Simulation summary

Compound & Space group & System & Functional & Remark & Result \\
\hline
Pd5TlAs & P4/mmm & - & RPBE & - & adsorption energy of OOH by RPBE 3.77 eV; adsorption energy of O less that of OOH by RPBE -2.08 eV \\
CaPtCu4 & Cmmm & slab: large & RPBE & +3.68 eV and +2.94 eV on other faces & adsorption energy of OOH by RPBE 3.74 eV \\
CuPbAs(0001) surface & P-6m2 & - & RPBE & - & adsorption energy of OOH by RPBE 3.42 eV \\
telluropalladinite (Pd9Te4) & - & (110) surface plane & RPBE & - & adsorption energy of OOH by RPBE 4.45 eV \\
CuPd5Se8(111) surface & F-43m & - & RPBE & - & adsorption energy of OOH by RPBE 3.74 eV \\
Ag4CuF5(110) surface & I4/m & - & RPBE & relaxed again into space group C2/m, with a volume 14% larger than its try's & adsorption energy of OOH by RPBE 4.19 eV \\
kotulskite (palladium monotelluride) & - & (0001) surface plane, slab: large & RPBE & - & adsorption energy of OOH by RPBE 4.124 eV \\
Sc2CoAgSn2(011) surface & Pmc2_1 & slab: large & RPBE & - & adsorption energy of OOH by RPBE 1.85 eV \\